Q: What does MACE-MPA-0+D3(BJ) (machine-learned potential) give for Cs2SnHgBr6 (R-3, rhombohedral) (biaxial ε_∥ = +1.2%, (0001) plane)?
A: The energy relative to the unstrained cell is 1.097 meV/atom and the mean in-plane stress, positive in tension is 0.387 GPa.